formula & space group & system & method & quadrupolar coupling constant C_Q for nitrogen-14 [MHz] & spin-up minus spin-down electron count in the atom's Voronoi cell [electrons] \\
\hline
wurtzite AlN & P63mc & Y on Al's site next to interstitial N, charge +1, spin 1, about C1 symmetry, nucleus: N with 4 Al at 1.85 to 1.91 Å, 3.61 Å from the atom with the most spin & r2SCAN on HSE06 geometries & -0.46 & 0.037 \\
c-BN & - & boron-site silicon complexed with boron-site silicon, charge +1, spin 1/2, about C2v symmetry, nucleus: N with 2 B at 1.52 Å and 2 Si at 1.71 Å, 1.71 Å from the atom with the most spin & r2SCAN on HSE06 geometries & -0.96 & 0.088 \\